{"compound": "ZrSiO4 with an amorphous structure", "system": "reaction Si-O + H2 → Si-H + H-O of one molecule with one Si-O bond, minimum over the sampled bonds of this type", "method": "rev-vdW-DF2 on r²SCAN+rVV10 geometries", "remark": "the same calculation in r2SCAN+rVV10 missed its lab check on reaction energies; a learned potential made the glass; the search is unsure in glasses with a metal", "product-state energy with the free molecule plus empty glass as the zero of energy (negative = more stable) [eV]": 0.52}
{"compound": "reaction Hf(N(CH3)2)3(NH2)(Cp)* → Hf(N(CH3)2)3Cp(NH)* + H* on Hf/N-terminated HfN(100)", "method": "rev-vdW-DF2", "remark": "this method puts whole depositions too far uphill", "reaction energy with each species adsorbed separately [eV]": -0.77}
{"compound": "α-cristobalite SiO2(101) with 4.9 single silanols per nm²", "system": "reaction O-Ni(iPr-amd)* + H2 → O-NiH* + HiPr-amd (co-reactant's ligand exchange; following O-H* + Ni(iPr-amd)2 → O-Ni(iPr-amd)* + HiPr-amd; the grafted Ni is bonded to one O and one OH of the surface; iPr-amd = N,N'-diisopropylacetamidinato), 1.63 nm² cell", "method": "rev-vdW-DF2//r²SCAN+rVV10", "remark": "not checked against measurements; the reference surface isn't in its lowest form; the reference surface relaxed to a lower form", "net reaction energy including product desorption, from separated reactants to separated products [eV]": 1.72, "ΔE_rxn from the separated reactants to the adsorbed products, prior to desorption [eV]": -0.63, "product desorption energy [eV]": 2.35}
{"compound": "elementary step OH* → H* + O* on C/Rh(211) (C precoverage 7.5 nm⁻²)", "system": "surface cell area 1.07 nm²", "method": "rev-vdW-DF2", "remark": "not checked against measurements; the surface itself rearranges; the search may have missed a lower arrangement of the layer; may include a further rebuilding of the surface", "reaction energy with each species adsorbed separately [eV]": 0.09}
{"compound": "amorphous GeSe2", "system": "reaction Se-Se + H2 → Se-H + H-Se of one molecule with one Se-Se bond, at one 2.35 Å bond picked as typical, with the attacked Se bonded to 1 Se and 1 Ge, and the leaving Se to 1 Se and 1 Ge at an angle of 94° to the bond", "method": "r²SCAN on r²SCAN+rVV10 geometries", "remark": "the same calculation in r2SCAN+rVV10 missed its lab check on reaction energies; a learned potential made the glass", "product-state energy with the free molecule plus empty glass as the zero of energy (negative = more stable) [eV]": -0.02}
{"compound": "dissociation of adsorbed OCHC(C)CHO into adsorbed CHC(C)CHO and O on Ir(100)", "method": "RPBE//rev-vdW-DF2", "remark": "not checked against measurements", "reaction energy with each species adsorbed separately [eV]": 0.66}
{"compound": "Ge(111), with one H on each top Ge atom", "system": "etch step (*Ge)GeH2Cl → *GeH + GeHCl(g) (GeHCl leaving), 1.25 nm² cell", "method": "r²SCAN+rVV10", "remark": "this method missed its lab check on desorption", "reaction energy for infinitely separated products [eV]": 1.82}
{"compound": "reaction Ru(C2H5)Cp(CO)2* + O* → Ru(C2H4)Cp(CO)2* + OH* on Ru(10-11)", "method": "rev-vdW-DF2", "remark": "this method puts whole depositions too far uphill; a ligand is bound by another atom than usual; an adsorbate's ring lies on the surface, and has nearly left its metal", "reaction energy with each species adsorbed separately [eV]": -1.10}
{"compound": "rutile SnO2(110), hydroxylated with 4.7 terminal OH/nm² and 4.7 bridging OH/nm²", "system": "reaction O-H* + SiH3(NiPr2) → O-SiH3* + HNiPr2 (first ligand exchange), 1.29 nm² surface cell", "method": "r²SCAN+rVV10", "remark": "not checked against measurements; other bonds change too; sensitive to the slab's thickness; the by-product is still bonded", "ΔE_rxn from the separated reactants to the adsorbed products, prior to desorption [eV]": -0.65, "product desorption energy [eV]": -0.04}
{"compound": "(0001) surface of β-Si3N4 terminated by F (6.0 nm⁻²) and NH (6.0 nm⁻²)", "system": "etch step (*N)2SiF2 + H2O(g) → (*N)SiF2(OH) + *NH (H2O breaking the Si-N back bond; once the site has reacted with 1 HF; the site also has a dative bond to *NH2), 1.50 nm² surface cell", "method": "RPBE//r²SCAN+rVV10", "remark": "not checked against measurements; other bonds change too", "ΔE_rxn from isolated reactants to product [eV]": -0.98, "product energy relative to the separated reactants at the best site found [eV]": -1.19}
{"compound": "adsorbate-free GaSb(110)", "system": "etch step (*Br)(*Sb)GaBr2 → the surface without it + GaBr3(g) (GaBr3 leaving; once the site has reacted with 3 Br2), 1.58 nm² surface cell", "method": "HSE06-D3(BJ)//r²SCAN+rVV10", "remark": "not checked against measurements; other bonds change too", "E_rxn to the isolated products [eV]": 0.98}
{"compound": "Y2O3 with an amorphous structure", "system": "reaction Y-O + HCl → Y-Cl + H-O of one molecule with one Y-O bond, for a single typical 2.16 Å bond, target Y 5-fold coordinated by O, leaving O 4-fold by Y at 103°, 116° and 137° to the bond", "method": "rev-vdW-DF2 on r²SCAN+rVV10 geometries", "remark": "the same calculation in r2SCAN+rVV10 missed its lab check on reaction energies; a learned potential made the glass; other bonds change too; the search is unsure in glasses with a metal; the molecule falls apart with no barrier; the attacked bond doesn't fully break; includes a lasting rearrangement of the glass", "product-state energy with the free molecule plus empty glass as the zero of energy (negative = more stable) [eV]": -0.14}
{"compound": "reaction Cu(CF3C(O)CC(CF3)O)(cod)* → Cu(cod)* + CF3C(O)CC(CF3)O* on Cu(111)", "system": "cod: 1,5-cyclooctadiene", "method": "optB88-vdW//rev-vdW-DF2", "remark": "this method puts whole depositions too far uphill", "reaction energy with each species adsorbed separately [eV]": 0.04}
{"compound": "the reaction cyclo[C(CC)CCHCHCH]* → cyclo[C(CC)CCCHCH]* + H* on Al/Ru-terminated RuAl(110)", "method": "optB88-vdW//rev-vdW-DF2", "remark": "not checked against measurements", "reaction energy with each species adsorbed separately [eV]": 0.17}
{"compound": "methylated silica glass (SiCOH) with equal numbers of methyl groups and Si atoms (simulation cell Si22C22O33H66)", "system": "reaction Si-CH3 + HBr → Si-Br + CH4 of one molecule with one Si-CH3 bond, attack at the Si of one SiO3C1 unit, 1.84 Å bond taken as typical, leaving C attached to 3 H and 1 Si at 109°, 112° and 112° to this bond", "method": "r²SCAN+rVV10", "remark": "this method missed its lab check on reaction energies; the glass is a bond-switching model", "reaction energy ΔE (from the isolated molecule and bare glass, byproduct released as gas, negative if favorable) [eV]": -1.02}
{"compound": "reaction SiF3CH3* → CH3* + SiF3* on Si/Ti-terminated C54-TiSi2(131) (axes a < b < c)", "method": "rev-vdW-DF2", "remark": "not checked against measurements", "reaction energy with each species adsorbed separately [eV]": -0.36}